Compound, Space group, Case, Functional, Result, observed
CaTiF6, C2/m, "Lu substituting for Ca, 1 in 4", r2SCAN, lattice constant a 10.09 Å; lattice parameter b 5.810 Å; lattice constant c 5.814 Å; average nearest-neighbor distance at the 6-coordinate dopant site 2.141 Å; relative change in mean atomic volume -0.698 %, -
Sn2S3, P21/m, -, r²SCAN+rVV10, lattice constant a 7.646 Å; lattice parameter b 3.757 Å; lattice constant c 8.509 Å; volumetric mass density 4.579 g/cc; ⟨dNN⟩ 2.595 Å; conventional unit cell angle β 98.16 deg, "Sn2S3 (ottemannite, Pnma): density 4.806 g/cm³ (calculated from X-ray cell)"
BaO6Se2Sr, #148, -, HSE06, lattice constant a 5.858 Å; lattice constant c 18.31 Å, -
O11SrTa4, #182, "iridium incorporated on the tantalum sublattice (site 2 of 2), 1 out of 8", r2SCAN, lattice constant a 6.281 Å; lattice constant c 12.29 Å; average nearest-neighbor distance at the 6-coordinate dopant site 1.970 Å; relative change in mean atomic volume -0.910 %, -
Rb2Cu2HfTe4, C222, -, HSE06, lattice constant a 6.271 Å; lattice parameter b 14.97 Å; lattice constant c 6.269 Å, -
AsBrS, #11, "silicon incorporated on the arsenic sublattice, 1 out of 8", r²SCAN+D3(BJ), lattice constant a 6.283 Å; lattice parameter b 3.735 Å; lattice constant c 6.579 Å; average nearest-neighbor distance at the 6-coordinate dopant site 2.607 Å; relative change in mean atomic volume 0.823 %, -
GaInP2, #1, "silicon incorporated on the gallium sublattice (site 2 of 2), 1 out of 8", r2SCAN, lattice constant a 4.050 Å; lattice parameter b 6.904 Å; lattice constant c 6.933 Å; average nearest-neighbor distance at the 4-coordinate dopant site 2.297 Å; relative change in mean atomic volume -0.154 %, -
Ge2IrMg4Rh, #187, -, r2SCAN, lattice constant a 4.266 Å; lattice constant c 8.778 Å, -
O8TiZr3, #65, "hafnium incorporated on the zirconium sublattice (site 1 of 2), 1 out of 6", r2SCAN, lattice constant a 6.772 Å; lattice parameter b 6.787 Å; lattice constant c 6.365 Å; average nearest-neighbor distance at the 6-coordinate dopant site 2.083 Å; relative change in mean atomic volume -0.307 %, -
Mo4S2Se3Te3, P1, "Sb substituting for Te (site 2 of 3), 1 in 6", r²SCAN+D3(BJ), lattice constant a 3.324 Å; lattice parameter b 5.786 Å; lattice constant c 13.83 Å; average nearest-neighbor distance at the 3-coordinate dopant site 2.762 Å; relative change in mean atomic volume -0.853 %, -
BrPoSc, #59, -, r²SCAN+D3(BJ), lattice constant a 3.989 Å; lattice parameter b 5.970 Å; lattice constant c 7.974 Å, -
cubic zirconium vanadate, #205, "palladium incorporated on the zirconium sublattice, 1 out of 4", r2SCAN, lattice constant a 8.810 Å; average nearest-neighbor distance at the 6-coordinate dopant site 1.950 Å; relative change in mean atomic volume -3.469 %, -
Al2AsIn2Sb3, #8, -, r2SCAN, lattice constant a 7.646 Å; lattice parameter b 4.415 Å; lattice constant c 29.06 Å, -
Mo3Nb, #225, -, r2SCAN, lattice constant a 6.368 Å; volumetric mass density 9.795 g/cc; ⟨dNN⟩ 2.757 Å; minimum nearest-neighbour distance 2.757 Å, -
Ir3Ti2Zr3, #193, -, r2SCAN, lattice constant a 7.893 Å; lattice constant c 5.284 Å, -
BaCdP2O7 (barium cadmium pyrophosphate), #2, "fluorine incorporated on the oxygen sublattice (site 2 of 7), 1 out of 28", HSE06, lattice constant a 5.709 Å; lattice parameter b 7.383 Å; lattice constant c 7.604 Å; mean distance between the dopant and the closest atom 1.574 Å; relative change in mean atomic volume 3.287 %, -